- reaction Hf(NH2)CpCl2* → Hf(NH2)CpCl* + Cl* on Hf/N-terminated HfN(100): rev-vdW-DF2 Hf-Cl bond length in the transition state (breaking bond) 3.40 Å, magnitude of the imaginary vibrational wavenumber at the saddle point, slab kept rigid 59 cm⁻¹, net Bader charge on the adsorbate in the activated complex -0.97 e, E_ZPE(TS) − E_ZPE(IS) -0.02 eV